Co3Ni20B6 [Fm-3m, no. 225], double counting: fixed, bands: r2scan, kelvin: 600; r²SCAN+DMFT at 600 K with a fixed double counting, paramagnetic; paramagnet's gap by DMFT: 0.0 eV; paramagnet's largest lasting local moment along one axis by DMFT: 1.50 μB; largest instantaneous local moment along one axis by DMFT: 1.82 μB
La2Fe4Ge3Si [Amm2, no. 38], double counting: fixed, bands: pbesol, kelvin: 600; PBEsol+DMFT at 600 K with a fixed double counting, paramagnetic; paramagnet's gap by DMFT: 0.0 eV; mass enhancement by DMFT: 3.04; electronic heat capacity coefficient γ by DMFT, per formula unit: 99.4 mJ/(mol K²); paramagnet's largest lasting local moment along one axis by DMFT: 1.53 μB; largest instantaneous local moment along one axis by DMFT: 2.24 μB
TiTa2Mn [F-43m, no. 216], double counting: fixed, bands: r2scan, kelvin: 600; r²SCAN+DMFT at 600 K with a fixed double counting, paramagnetic; paramagnet's gap by DMFT: 0.0 eV; mass enhancement by DMFT: 1.23; electronic heat capacity coefficient γ by DMFT, per formula unit: 16.4 mJ/(mol K²); lasting local moment by DMFT: 0.61 μB; instantaneous local moment by DMFT: 2.15 μB
YMnC2 [Amm2, no. 38], double counting: fixed, bands: r2scan, kelvin: 600; r²SCAN+DMFT at 600 K with a fixed double counting, paramagnetic; paramagnet's gap by DMFT: 0.0 eV; paramagnet's largest lasting local moment along one axis by DMFT: 0.72 μB; largest instantaneous local moment along one axis by DMFT: 2.07 μB
NiPd2Hg [P4/mmm, no. 123], double counting: fixed, bands: r2scan, kelvin: 600; r²SCAN+DMFT at 600 K with a fixed double counting, paramagnetic; paramagnet's gap by DMFT: 0.0 eV
eta-Nb3Fe3N, double counting: fixed, bands: pbesol, kelvin: 600; PBEsol+DMFT at 600 K with a fixed double counting, paramagnetic; paramagnet's gap by DMFT: 0.0 eV; mass enhancement by DMFT: 1.80; electronic heat capacity coefficient γ by DMFT, per formula unit: 28.2 mJ/(mol K²); paramagnet's largest lasting local moment along one axis by DMFT: 1.03 μB; largest instantaneous local moment along one axis by DMFT: 2.10 μB
Mn2N3 [Cmc21], double counting: following, bands: pbesol, kelvin: 600; PBEsol+DMFT at 600 K, paramagnetic; paramagnet's gap by DMFT: 0.0 eV; mass enhancement by DMFT: 2.60; electronic heat capacity coefficient γ by DMFT, per formula unit: 46.3 mJ/(mol K²); paramagnet's largest lasting local moment along one axis by DMFT: 1.10 μB; largest instantaneous local moment along one axis by DMFT: 2.21 μB
Mn2AlC [P6_3/mmc, no. 194], j: 0.9, double counting: fixed, bands: r2scan, kelvin: 600; r²SCAN+DMFT at 600 K with J = 0.9 eV and a fixed double counting, paramagnetic; paramagnet's gap by DMFT: 0.0 eV; paramagnet's largest lasting local moment along one axis by DMFT: 1.67 μB; largest instantaneous local moment along one axis by DMFT: 2.50 μB